Computed values

KAuS3 (space group C2/c), (001) surface, 3.4 Å film; AM05 (remark: doubtful: it includes the strain energy of another functional's geometry); E<sub>surf</sub> 0.1 J m⁻²